First-principles data

Q: What does vdW-DF-cx give for MgHgS$_{2}$ (magnesium mercury sulfide) [R3m] (under biaxial strain of -3% in the (0001) plane) (remark: without LO-TO splitting)?
A: The highest zone-center phonon frequency is 359 cm-1.

Q: What does DFT-PBEsol give for MnFeCo3Ni3 [R-3m]?
A: The formation energy is 0.0 eV/atom.

Q: What does DFT-PBEsol give for the Li-Pt-Pd compound LiPt$_{6}$Pd [P4/mmm] ([001] axis strained uniaxially by -2%)?
A: The density of states within about 0.2 eV of the Fermi level is 1.000 states/eV per atom, the energy relative to the unstrained cell is 3.080 meV/atom and the uniaxial stress, positive in tension is -3.629 GPa.

Q: What does DFT-r2SCAN give for GdNi2 [Fd-3m] (remark: doubtful: it includes the strain energy of another functional's geometry)?
A: The formation energy is -0.3 eV/atom.